C₁₂H₄I₄Se₂S₄ (No. 2) by vdW-DF2 → formation energy 0.13 eV/atom
Mn₅Co₆Ge (No. 71), ε_[001] = -1%, uniaxial by GGA-PBEsol → magnetic moment 1.74 μB/atom
Mg₂CuAlSe₄ (No. 82), under 6 GPa pressure by HSE → electron effective mass 0.20 m_e
CaPd₄O₈ (No. 166), in the CaNi₄O₈ lattice by r²SCAN → density of states within about 0.4 eV of the Fermi level 0.839 states/eV per atom
PdS₂Br₆ (No. 2), under 4 GPa pressure by HSE → calculated band gap 1.63 eV
Ti₄ZnRh (No. 129), under 16 GPa pressure by GGA-PBEsol → volume 13.9 Å³/atom
Ca₃PbSe₄ (No. 123) by GLLB-SC → electron effective mass 0.19 m_e
MgRhCo₂C (No. 123) by mBEEF → magnetic moment 0.24 μB/atom
Pd₂AgCu₃ (No. 139), I4/mmm-ordered, unlike-pair fraction 67% by r2SCAN+SOC (remark: doubtful: it includes the strain energy of another functional's geometry) → formation energy -0.08 eV/atom
GaBP₂ (No. 156) by SevenNet-l3i5 (machine-learned potential) → bulk modulus 94 GPa
PtNb₂S₆ (No. 12) by MS1 (remark: doubtful: differences from other cells or methods may come from unequal k-meshes, smearings or other settings) → density of states within about 0.2 eV of the Fermi level 0.447 states/eV per atom
Cd₄Hg₂SeTe₅ (No. 8), under 3 GPa pressure by HSE12 → calculated band gap 1.28 eV
MnRu₅Al₄ (No. 123) by OFR2 → density of states within about 0.2 eV of the Fermi level 0.681 states/eV per atom, spin polarisation near the Fermi level 14.52 %, largest spin moment on one atom 2.623 μB
Nb₃C₂ (No. 63) by GGA-PBEsol → density of states within about 0.2 eV of the Fermi level 0.402 states/eV per atom
Re₃Pt (No. 221) by r²SCAN → formation energy -0.07 eV/atom
Hg3Be5S7Se (P3m1) by HSE → lattice constant a 3.685 Å, lattice constant c 25.21 Å, density 5.321 g/cm³, mean distance to the nearest neighbour 2.200 Å, shortest distance from Hg to its first shell of neighbours 2.449 Å, longest distance from Hg to its first shell of neighbours 2.515 Å